First-principles data

Crystal & Symmetry & Case & Method & Result & experimental value \\
\hline
orthorhombic GaRu2Y5 & Fmmm & gallium-site germanium, 1 in 4 & r2SCAN & unit-cell edge length a 10.73 angstrom; lattice parameter b 10.73 angstrom; cell parameter along the c axis 13.55 angstrom; average distance from the dopant site to its 10 nearest neighbors 3.239 angstrom; change in average atomic volume -0.212 % & - \\
AgPd5 & - & (010)-oriented film, about 12 Å thick & PBEsol & unit-cell edge length a 3.876 angstrom; lattice parameter b 3.921 angstrom; average nearest-neighbor distance 2.737 angstrom; thickness excluding van der Waals radii 9.753 angstrom & - \\
tetragonal Al3Hf12Mg & P4/mmm & - & r2SCAN & unit-cell edge length a 4.344 angstrom; cell parameter along the c axis 17.37 angstrom & - \\
PtPd3Ga4 & R3 & In substituting for Ga (next to 6 Ga, 6 Pd and 1 Pt), 1 in 16 & r2SCAN & unit-cell edge length a 6.969 angstrom; cell parameter along the c axis 8.545 angstrom; average distance from the dopant site to its 13 nearest neighbors 2.880 angstrom; change in average atomic volume 1.368 % & - \\
Hf2ZnC & P21/m & - & r2SCAN & unit-cell edge length a 3.257 angstrom; lattice parameter b 4.493 angstrom; cell parameter along the c axis 8.698 angstrom & - \\
monoclinic Al5Ti & C2/m & - & r2SCAN & unit-cell edge length a 5.010 angstrom; lattice parameter b 8.491 angstrom; cell parameter along the c axis 4.843 angstrom; mass density 3.159 g/cc; average nearest-neighbor distance 2.786 angstrom; cell angle beta (conventional cell) 111.1 ° & - \\
hexagonal MoZr2B6 & P6/mmm & - & PBEsol & unit-cell edge length a 5.368 angstrom; cell parameter along the c axis 3.445 angstrom & - \\
wurtzite MgTe & P63mc & - & HSE06 & unit-cell edge length a 4.579 angstrom; cell parameter along the c axis 7.443 angstrom & a = 4.53, c = 7.406 Å (wurtzite, 300 K) \\
tetragonal Al3NiFe2 & P4/mmm & aluminum-site lead (next to 6 Al and 8 Fe), 1 in 12 & PBEsol & unit-cell edge length a 2.891 angstrom; cell parameter along the c axis 8.549 angstrom; average distance from the dopant site to its 14 nearest neighbors 2.700 angstrom; change in average atomic volume 3.274 % & - \\
monoclinic In8Mg3Ca3 & C2/m & - & r2SCAN & unit-cell edge length a 14.84 angstrom; lattice parameter b 10.85 angstrom; cell parameter along the c axis 4.747 angstrom & - \\
Y2Ir3Rh & R-3m & Co substituting for Rh, 1 in 4 & r2SCAN & unit-cell edge length a 5.337 angstrom; cell parameter along the c axis 12.88 angstrom; average distance from the dopant site to its 6 nearest neighbors 2.582 angstrom; change in average atomic volume -1.032 % & - \\
hexagonal MoWTa2S8 & P-6m2 & - & r²SCAN+D3(BJ) & unit-cell edge length a 3.247 angstrom; cell parameter along the c axis 24.55 angstrom & - \\
orthorhombic BiSc4Te3 & Cmmm & - & r2SCAN & unit-cell edge length a 8.379 angstrom; lattice parameter b 11.85 angstrom; cell parameter along the c axis 4.188 angstrom; mass density 6.163 g/cc; average nearest-neighbor distance 2.961 angstrom; Bi–neighbour distance averaged over the 6 closest atoms 2.961 angstrom & - \\
tetragonal ZrO2 & P4_2/nmc & zirconium-site platinum, 1 in 16 & HSE06 & unit-cell edge length a 3.598 angstrom; cell parameter along the c axis 5.263 angstrom; average distance from the dopant site to its 4 nearest neighbors 1.996 angstrom; change in average atomic volume 1.724 % & - \\
orthorhombic SnCa2O4 & Pbam & tin-site magnesium, 1 in 4 & r2SCAN & unit-cell edge length a 5.778 angstrom; lattice parameter b 9.580 angstrom; cell parameter along the c axis 3.274 angstrom; average distance from the dopant site to its 6 nearest neighbors 2.144 angstrom; change in average atomic volume -0.560 % & - \\
VPt7 & I4/mmm & - & r2SCAN & unit-cell edge length a 3.908 angstrom; cell parameter along the c axis 15.73 angstrom; mass density 19.58 g/cc; average nearest-neighbor distance 2.729 angstrom; shortest interatomic contact 2.716 angstrom & - \\